Calculated properties

* Ga/F co-doped CaTiO₃ perovskite (1 Ga replacing Ti and 1 F replacing O per 8 f.u.), minimum-energy configuration among those sampled, fully optimized, P1 symmetry, a ≤ b ≤ c in pseudocubic notation, monodomain, clamped-cell response at 0 K: GGA-PBEsol (remark: the same calculation in r2SCAN+rVV10 missed its lab check; functionals disagree on how polar it is; the cell is polar, so this may be a frozen ferroelectric's response; r2SCAN+rVV10 overestimates undoped CaTiO3's permittivity) smallest principal component of the static permittivity tensor 119, intermediate principal static dielectric constant 141, maximum principal static relative permittivity 166
* H/Si(100)-(2×1) at one H per dimer atom, MoCl5 adsorbed on a full inhibitor layer of butylphosphonic acid (bound by BuPO3H2 + H* → PC4H10O3* + H2; 5.1 per nm²), less one molecule per cell,, slab cell with a surface area of 1.18 nm²: r2SCAN+rVV10 (remark: not checked against measurements) energy change on adsorption of the intact molecule (negative if bound) -0.68 eV